DFT results

Nb2CN (P3m1) / PW91 (remark: doubtful: it includes the strain energy of another functional's geometry) / energy relative to the P-3m1 order with 8% unlike pairs -15.22 meV/atom